Simulation summary

Q: What does r2SCAN, with a core hole give for Ca2MgTe3 in P-3m1, No. 164 (element: Te)?
A: The average Te 3d5/2 core-electron binding energy (CEBE) in the core-hole approach is 571.76 eV and the span of 3d5/2 XPS binding energies over all tellurium sites is 0.01 eV.